When a free-standing (-111) film of 5 cation layers cut from monoclinic (P21/c) HfO2 (with 1 × (3 O replaced by 2 N) on each face per 44 Å² cell) is calculated with r2SCAN+rVV10 (remark: not checked against measurements), the cation-plane spacing d(1–2), numbered from the outermost plane, mean of top and bottom is 3.095 Å and the cation-plane spacing d(2–3), numbered from the outermost plane, mean of top and bottom is 3.147 Å.